Calculated properties

When ordered Ti0.5Zr0.5C (110) (P4/mmm) (film 11.4 angstroms in thickness) is calculated with r2SCAN+D3(BJ)-ATM, the D(E) averaged from about 0.2 eV below to about 0.2 eV above EF is 0.193 states/eV per atom.
When silver subfluoride (Ag2F) (P-3m1) is calculated with r2SCAN meta-GGA, the enthalpy of formation is -0.86 eV/atom. Experimentally, it has a formation enthalpy of -211 kJ/mol (298.15 K).
When RbCl (110) (Pm-3m) (film 11.0 angstroms in thickness) is calculated with PBE+D3(BJ) (remark: doubtful: it includes the strain energy of another functional's geometry), the surface energy σ is 0.30 J m-2.
When TiGaO3 (R3c) is calculated with DFT (PBEsol), the D(E) averaged from about 0.4 eV below to about 0.4 eV above EF is 0.518 states/eV per atom, the spin polarization ratio near the Fermi energy is 92.33 % and the maximum local spin moment is 0.658 μB.
We ran DFT (PBEsol) on SnGe2SiO8 (Cmm2) and found that its enthalpy of formation is -1.94 eV/atom.
When a two-dimensional structure of HfZr2Se6 (R-3) (thickness of 2 layers) is calculated with r2SCAN+D3(BJ), the ionization potential (IP) is 5.93 eV.
We ran PET-MAD-S 1.6 (machine-learned potential) on ordered Mg0.5Zn0.5S0.5Se0.5 (11-20) (P3m1) (film 8.1 angstroms in thickness) and found that its surface energy σ is 0.51 J m-2.
We ran r2SCAN meta-GGA on a two-dimensional structure of PdTaNbSe6 (Cm) (thickness of 2 layers) and found that its work function Φ is 5.27 eV.
We ran PBE+D3(BJ) on a two-dimensional structure of HfSnS2Se2 (P2/m) (thickness of 2 layers) and found that its work function Φ is 6.05 eV.
We ran PBE+D3(BJ) on a two-dimensional structure of Bi2Te3 (R-3m) (thickness of 2 layers) and found that its cleavage energy is 0.46 J m-2.
When a neutral W-on-Ir antisite in WRuIr2O8 (Cmmm) (24-atom cell, from the pure elements) is calculated with PET-OMAD-S (machine-learned potential), the E_f is -3.12 eV.
When an As-on-O substitution (next to 1 Hf and 2 Ru) in HfRu2IrO8 (Immm) (1 in every 16 substituted) is calculated with DFT (PBEsol), the D(E) averaged from about 0.4 eV below to about 0.4 eV above EF is 0.518 states/eV per atom.
When the (100) surface of Ti2SiGe (Pmn21) (3.7 Å film) is calculated with BLYP, the surface energy σ is 1.20 J m-2.
We ran MS2 on a neutral P antisite on the Ga site in ordered In0.5Ga0.5P0.5As0.5 (I2_12_12_1) (pure-element reservoirs, 32-atom supercell) (remark: doubtful: it includes the strain energy of another functional's geometry) and found that its E_f is 2.59 eV.
When an As-on-Te substitution (site 1 of 2) in Mg3STe2 (P3m1) (1 in every 8 substituted) is calculated with DFT (PBEsol), the lattice parameter a is 4.291 Å, the cell length c is 10.85 Å, the ⟨dNN⟩ (dopant site, 4-fold coordination) is 2.580 Å and the change in cell volume per atom is -2.082 %.
When wolframite-type MnMoO4 is calculated with DFT (PBE) (remark: not the ground state), the magnetization M is 0.83 μB per atom.